Calculated properties

r²SCAN ΔSCF on r²SCAN+rVV10 geometries run on hydroxylated m-HfO2(-111) with 2.3 terminal OH, 2.3 bridging OH and 2.3 H2O per nm², N atom (bonded to 2 C and Hf; N-C 1.44 to 1.46 Å, N-Hf 2.04 Å) of intact adsorbed Hf(NMe2)4, 0.76 nm⁻² coverage (remark: not checked against measurements; at best metastable, as a reacted form is lower; a bond of the surface opens) finished: N 1s core-level shift with respect to N bound to 2 C and Hf in gas-phase Hf(NMe2)4 = -0.57 eV, initial-state (IS) shift of the N 1s core-electron binding energy from that of N attached to 2 C and Hf in gaseous Hf[N(CH₃)₂]₄ = 0.47 eV, screening contribution ΔE_scr to the N 1s XPS shift from N with 2 C and one Hf as nearest neighbours in Hf(NMe2)4 vapour = -1.04 eV
PBEsol ΔSCF on HSE06 geometries run on Si3N4 on Si(111), N atom (bonded to 3 Si at 1.72 to 1.84 Å; 5.0 Å from the defect's centre; 2.9 Å into the amorphous Si3N4 from the other interface) at an N vacancy (charge +1; 4.2 Å into the amorphous Si3N4 from the interface) in a stack (remark: atoms' shifts narrowly missed their lab check; one small model of the interface; atoms move off their sites) finished: N 1s chemical shift from the average binding energy in the bulk-like region of the amorphous Si3N4 in the absence of the defect = 1.16 eV, initial-state N 1s CLS vs. the mean line of the defect-free a-Si3N4 interior = 1.57 eV, core-hole relaxation contribution to the N 1s chemical shift vs. the defect-free a-Si3N4 interior average = -0.41 eV
HSE06 ΔSCF on r²SCAN+rVV10 geometries run on hydroxylated α-cristobalite SiO2(101) (single silanols, 4.9 OH/nm²), N atom (in a molecule with no bond to the surface; bonded to 2 C and Si; accepting an H bond from O; one of 2 alike) of intact adsorbed SiH2(NMe2)2, 0.61 nm⁻² coverage (remark: not checked against measurements) finished: core-level N 1s binding-energy shift (relative to N bonded to 2 C and Si in gaseous SiH2(NMe2)2) = 0.69 eV
HSE06 ΔSCF on r²SCAN+rVV10 geometries run on clean AlN(10-10), surface N atom (bonded to 3 Al, and to Pt of the adsorbate; 0.1 Å above the adsorbate-free surface's top heavy atom; one of 2 alike) beside adsorbed Pt(MeCp)Me3 (with a ligand detached from its metal), 1.08 nm⁻² coverage (remark: its lab check passed, but had no case like this; partly dissociated, with a bond stretched by over 18%) finished: binding energy offset of the nitrogen 1s photoemission peak from the substrate's own peak = -0.22 eV
RPBE ΔSCF on r²SCAN+rVV10 geometries run on bare TiN(100), N atom (in C10H24N3W; bonded to 2 C and W, and to Ti of the surface) of the adsorbed product of the step W(NtBu)2(NMe2)2 → W(NtBu)2(NMe2)* + NMe2*, coverage 0.86 per nm² (remark: not checked against measurements; the product may have lower forms) finished: core-level N 1s binding-energy shift (relative to N bonded to 2 C and W in gaseous W(NtBu)2(NMe2)2, after adding the adsorbate-free surface's work function) = -1.41 eV
HSE06 ΔSCF on r²SCAN+rVV10 geometries run on (0001)-oriented β-Si3N4 with surface concentrations of 6.0 × 10¹⁴ NH2/cm² and 6.0 × 10¹⁴ NH/cm², N atom (in Cl5H5HfN3Si2; bonded to 2 H, Si and Hf; donating an H bond to Cl) of the adsorbed product of the step Hf-N-H* + Si2Cl6 → Hf-N-Si(SiCl3)Cl2* + HCl (earlier: HfCl4 binds at N-H and loses Cl as HCl, then NH3 replaces the grafted group's Cl with NH2, releasing HCl (three times); SiCl3 = trichlorosilyl), 0.67 nm⁻² coverage (remark: not checked against measurements; the product may have lower forms) finished: N 1s XPS peak shift in binding energy, referenced to N with 3 bonded H neighbours in NH3 vapour = -3.44 eV
HSE06 ΔSCF on r²SCAN+rVV10 geometries run on Si(100)-(2×1) with every dimer capped by one OH and one H, the OH groups aligned on one side of the row, N atom (bonded to 2 C and Al; accepting an H bond from O) of intact adsorbed Al(NMe2)3, 0.85 nm⁻² coverage (remark: not checked against measurements; the surface is metastable, as it has a lower form; at best metastable, as a reacted form is lower) finished: N 1s core-level shift vs. N bonded to 2 C and Al in gaseous tris(dimethylamido)aluminum = -1.06 eV
r²SCAN ΔSCF on r²SCAN+rVV10 geometries run on bare Cu(111), N atom (bonded to 2 C and Mo, and to Cu of the surface; one of 2 alike) of intact adsorbed Mo(NtBu)2(NMe2)2, coverage 0.67 per nm² (remark: not checked against measurements) finished: core-level N 1s binding-energy shift (relative to N bonded to 2 C and Mo in gaseous Mo(NtBu)2(NMe2)2, after adding the adsorbate-free surface's work function) = 0.36 eV, initial-state part of the N 1s shift (relative to N bonded to 2 C and Mo in gaseous Mo(NtBu)2(NMe2)2, after adding the adsorbate-free surface's work function) = 2.43 eV, final-state (screening) part of the N 1s shift (relative to N bonded to 2 C and Mo in gaseous Mo(NtBu)2(NMe2)2, after adding the adsorbate-free surface's work function) = -2.07 eV
HSE06 ΔSCF run on slab of GaN with SiO2-covered polar faces, N atom (bonded to 1 Si at 1.83 Å and 3 Ga at 1.93 to 1.96 Å; 3.1 Å from the defect's centre; 0.7 Å into the GaN from the interface at the N face (000-1) of GaN) at an N dangling bond (backed by three Ga) with O in place of the N (charge 0; 1.1 Å into the GaN from the interface at the N face (000-1) of GaN) in a stack (remark: atoms' shifts narrowly missed their lab check; one small model of the interface) finished: N 1s CLS vs. the mean BE in the defect-free GaN interior = 0.25 eV
HSE06 ΔSCF on r²SCAN+rVV10 geometries run on ZnO(0001) (wurtzite, hydroxylated, 5.6 bridging OH/nm²), N atom (in C4H13N2OSn; bonded to 2 C and Sn) of the adsorbed product of the step O-Sn(NMe2)3* + H2O → O-Sn(NMe2)2(OH)* + HNMe2 (earlier: Sn(NMe2)4 binds at O-H and loses NMe2 as HNMe2), 0.92 nm⁻² coverage (remark: not checked against measurements; the slab has an unscreened polarization field; the product may have lower forms) finished: N 1s core-electron binding energy shift (ΔCEBE) relative to N attached to 2 C and one Sn in gaseous Sn(N(CH3)2)4 = -2.31 eV
r²SCAN ΔSCF on r²SCAN+rVV10 geometries run on clean Cu2O(111), N atom (in C8H21N2Si; bonded to 2 C and Si) of reacted SiH2(NEt2)2 (split into C8H21N2Si (on Cu and O) and H (on Cu)), 0.81 nm⁻² coverage (remark: not checked against measurements; another termination may be more stable; the surface is metastable, as it has a lower form; includes a rearrangement of the slab; other products may be lower) finished: N 1s CLS relative to N bonded to 2 C and one Si in free bis(diethylamino)silane = 0.38 eV, initial-state part of the N 1s shift (relative to N bonded to 2 C and Si in gaseous SiH2(NEt2)2) = 1.66 eV, final-state (screening) part of the N 1s shift (relative to N bonded to 2 C and Si in gaseous SiH2(NEt2)2) = -1.28 eV
r²SCAN ΔSCF on HSE06 geometries run on Al2O3 on GaN(0001), N atom (bonded to 3 Ga at 1.92 Å; 2.2 Å from the defect's centre; 3.9 Å into the GaN from the interface at the Ga face (0001) of GaN) at a Ga vacancy (charge 0; spin moment 3 μB; 6.1 Å into the GaN from the interface at the Ga face (0001) of GaN) in a stack (remark: atoms' shifts narrowly missed their lab check; one small model of the interface; the glass has partly ordered; the mean of any spin-split line) finished: N 1s CLS vs. the mean BE in the defect-free GaN interior = -1.19 eV